Computed values

| Compound | Case | Theory | Remark | Energy referenced to the polar Pca21 film [meV per formula unit] |
|---|---|---|---|---|
| vacancy-compensated Ba-doped Pca2₁ Hf₀.₅Zr₀.₅O₂, Ba on 3.12% of cation sites and vacancies on 1.56% of O sites | on a (111) polar-phase template at -3% epitaxial strain, in its own energetically favored orientation, one Zr₁₆Hf₁₅BaO₆₃ quasirandom configuration | r2SCAN+rVV10 | not checked against measurements | 0.0 |
| P21/c ZrO₂ with 6.25% of the cations replaced by Nd, charge-balanced by O vacancies at 1.56% site concentration | on a (111) polar-phase template at +2% epitaxial strain, in its own energetically favored orientation, one Zr₃₀Nd₂O₆₃ quasirandom configuration | HSE06 on r2SCAN+rVV10 geometries | not checked against measurements | -4.3 |
| P21/c HfO₂ with 12.5% of the cations replaced by Sc, charge-balanced by O vacancies at 3.12% site concentration | on a (001) polar-phase template at +2% epitaxial strain, in its own energetically favored orientation, one Hf₂₈Sc₄O₆₂ quasirandom configuration | r2SCAN+rVV10 | not checked against measurements | -75.8 |
| tetragonal (P42/nmc) Hf₀.₅Zr₀.₅O₂ co-doped with 6.25 at.% Y and 6.25 at.% Ta (cation basis) | on a (001) polar-phase template at 0% epitaxial strain, in its own energetically favored orientation, one Hf₁₄Zr₁₄Y₂Ta₂O₆₄ quasirandom configuration | r2SCAN+rVV10 | this method missed its lab check | 41.9 |
| antipolar orthorhombic Pbca HfO₂ with a gadolinium cation fraction of 12.5% and a compensating oxygen-vacancy concentration of 3.12% of O sites | on a (001) polar-phase template at +2% epitaxial strain, in its own energetically favored orientation, one Hf₂₈Gd₄O₆₂ quasirandom configuration | r2SCAN+rVV10 | not checked against measurements | -18.7 |
| P21/c Hf₀.₅Zr₀.₅O₂ with 6.25% of the cations replaced by Er, charge-balanced by O vacancies at 1.56% site concentration | on a (001) polar-phase template at 0% epitaxial strain, in its own energetically favored orientation, one Hf₁₅Zr₁₅Er₂O₆₃ quasirandom configuration | DFT-r2SCAN | not checked against measurements | -36.6 |
| vacancy-compensated Gd-doped Pca2₁ HfO₂, Gd on 6.25% of cation sites and vacancies on 1.56% of O sites | on a (001) polar-phase template at +3% epitaxial strain, in its own energetically favored orientation, one Hf₃₀Gd₂O₆₃ quasirandom configuration | r2SCAN+rVV10 | not checked against measurements | -26.9 |
| Al,Nb co-doped antipolar orthorhombic Pbca HfO₂ with 6.25% Al and 6.25% Nb on the cation sites | on a (001) polar-phase template at 0% epitaxial strain, in its own energetically favored orientation, one Hf₂₈Al₂Nb₂O₆₄ quasirandom configuration | DFT (LDA) | not checked against measurements | 3.0 |
| vacancy-compensated In-doped Pca2₁ HfO₂, In on 6.25% of cation sites and vacancies on 1.56% of O sites | on a (111) polar-phase template at -2% epitaxial strain, in its own energetically favored orientation, one Hf₃₀In₂O₆₃ quasirandom configuration | DFT-r2SCAN | not checked against measurements | 0.0 |
| Al,Ta co-doped antipolar orthorhombic Pbca HfO₂ with 6.25% Al and 6.25% Ta on the cation sites | on a (001) polar-phase template at 0% epitaxial strain, in its own energetically favored orientation, one Hf₂₈Al₂Ta₂O₆₄ quasirandom configuration | HSE06 on r2SCAN+rVV10 geometries | not checked against measurements | 13.8 |
| Sn-doped monoclinic HfO₂ (P21/c) with 6.25% of cation sites substituted | on a (111) polar-phase template at 0% epitaxial strain, in its own energetically favored orientation, one Hf₃₀Sn₂O₆₄ quasirandom configuration | DFT-PBEsol | not checked against measurements; the monoclinic phase is strongly distorted | 22.4 |
| t-Hf₀.₅Zr₀.₅O₂ (space group P42/nmc) with uncompensated vacancies on 1.56% of the O sublattice | on a (111) polar-phase template at +2% epitaxial strain, in its own energetically favored orientation, one Hf₁₆Zr₁₆O₆₃ quasirandom configuration | DFT (LDA) | the same calculation in r2SCAN+rVV10 missed its lab check; the tetragonal cell is distorted, and is tetragonal only on average | 28.6 |
| orthorhombic antipolar ZrO₂ (space group No. 61, Pbca) containing tin on 6.25% of its cation sites | on a (001) polar-phase template at 0% epitaxial strain, in its own energetically favored orientation, one Zr₃₀Sn₂O₆₄ quasirandom configuration | r2SCAN+rVV10 | not checked against measurements | -11.3 |
| antipolar orthorhombic Pbca ZrO₂ with a gallium cation fraction of 6.25% and a compensating oxygen-vacancy concentration of 1.56% of O sites | on a (001) polar-phase template at -1% epitaxial strain, in its own energetically favored orientation, one Zr₃₀Ga₂O₆₃ quasirandom configuration | r2SCAN+rVV10 | not checked against measurements | -1.8 |
| antipolar orthorhombic Pbca Hf₀.₅Zr₀.₅O₂ with a magnesium cation fraction of 6.25% and a compensating oxygen-vacancy concentration of 3.12% of O sites | on a (111) polar-phase template at 0% epitaxial strain, in its own energetically favored orientation, one Hf₁₅Zr₁₅Mg₂O₆₂ quasirandom configuration | DFT (LDA) | not checked against measurements | -13.4 |
| t-ZrO₂:Ca (P42/nmc) with 6.25% Ca on the cation sublattice and 3.12% charge-compensating V_O on the O sublattice | on a (001) polar-phase template at 0% epitaxial strain, in its own energetically favored orientation, one Zr₃₀Ca₂O₆₂ quasirandom configuration | r2SCAN+rVV10 | this method missed its lab check; the polar phase is strongly distorted; the tetragonal cell is distorted, and is tetragonal only on average | -9.0 |
| antipolar orthorhombic Pbca ZrO₂ with a gadolinium cation fraction of 12.5% and a compensating oxygen-vacancy concentration of 3.12% of O sites | on a (001) polar-phase template at +2% epitaxial strain, in its own energetically favored orientation, one Zr₂₈Gd₄O₆₂ quasirandom configuration | r2SCAN+rVV10 | not checked against measurements; a more distorted form of the stress-free polar phase is lower | -27.8 |
| monoclinic (P21/c) Hf0.5Zr0.5O2 with Be on 3.12% of the cation sites and compensating vacancies on 1.56% of the O sites | clamped to the polar phase's (111) plane at +2% biaxial strain, in its own lowest orientation, one quasi-random Zr16Hf15BeO63 cell | r2SCAN+rVV10 | not checked against measurements | -24.9 |
| tetragonal (P42/nmc) ZrO2 with Ba on 6.25% of the cation sites and compensating vacancies on 3.12% of the O sites | clamped to the polar phase's (111) plane at 0% biaxial strain, in its own lowest orientation, one quasi-random Zr30Ba2O62 cell | DFT-PBEsol | the same calculation in r2SCAN+rVV10 missed its lab check; the tetragonal cell is distorted, and is tetragonal only on average | -17.1 |
| antipolar orthorhombic Pbca Hf₀.₅Zr₀.₅O₂ with a strontium cation fraction of 6.25% and a compensating oxygen-vacancy concentration of 3.12% of O sites | on a (111) polar-phase template at +2% epitaxial strain, in its own energetically favored orientation, one Hf₁₅Zr₁₅Sr₂O₆₂ quasirandom configuration | r2SCAN+rVV10 | not checked against measurements | -15.7 |
| orthorhombic antipolar HfO₂ (space group No. 61, Pbca) containing titanium on 12.5% of its cation sites | on a (111) polar-phase template at +2% epitaxial strain, in its own energetically favored orientation, one Hf₂₈Ti₄O₆₄ quasirandom configuration | DFT-PBEsol | not checked against measurements | 5.1 |
| antipolar orthorhombic Pbca HfO₂ with an uncompensated oxygen-vacancy concentration of 3.12% of O sites | in its most stable orientation for a coherent match to the (111) plane of the polar polymorph under +2% biaxial strain, Hf₃₂O₆₂ supercell | DFT (LDA) | not checked against measurements | -11.9 |
| HfO₂ (Pca2₁) doped with Ce at 12.5% of the cation sublattice | on a (111) polar-phase template at 0% epitaxial strain, in its own energetically favored orientation, one Hf₂₈Ce₄O₆₄ quasirandom configuration | DFT-PBEsol | not checked against measurements | 0.0 |
| tetragonal (P42/nmc) Hf0.5Zr0.5O2 with La on 12.5% of the cation sites and compensating vacancies on 3.12% of the O sites | clamped to the polar phase's (001) plane at 0% biaxial strain, in its own lowest orientation, one quasi-random Hf14Zr14La4O62 cell | DFT-PBEsol | the same calculation in r2SCAN+rVV10 missed its lab check; the tetragonal cell is distorted, and is tetragonal only on average | -16.0 |